{"formula": "methyl-functionalized amorphous SiO2 (model of SiOCH) with 2.8 Si-CH3/nm² and 1.4 OH/nm²", "case": "reaction O-H* + Ru(tmm)(CO)3 → O-Ru(CO)3(tmm·H)* (Ru(tmm)(CO)3 = tricarbonyl(trimethylenemethane)ruthenium) at a full inhibitor layer of octylphosphonic acid (bound by OctPO3H2 + OH* → PC8H18O3* + H2O; 0.7 per nm²), slab cell with a surface area of 1.45 nm²", "xc": "r²SCAN+rVV10", "remark": "one patch of a glass that a learned potential made; the slab may have a lower form", "reacting H-C distance at the transition state [Å]": 1.54, "reacting Ru-O distance at the transition state [Å]": 2.39, "reacting O-H distance at the transition state [Å]": 1.14, "reacting Ru-C distance at the transition state [Å]": 3.24}
{"formula": "substitutional N at the O site in amorphous InGaZnO4 quenched at 3 K/ps", "case": "on O site, pre-defect bond distances to Ga/Zn/In = 1.82/1.91/2.07 Å", "xc": "DD-PBE0", "remark": "a learned potential made the glass; not checked against measurements, and a related check on crystals missed; a single hole may be bound too weakly; one site in one model", "transition level below conduction band (+1/0) [eV]": 1.40, "transition level below conduction band (0/-1) [eV]": 0.66, "transition level above valence band (+1/0) [eV]": 2.11, "transition level above valence band (0/-1) [eV]": 2.85}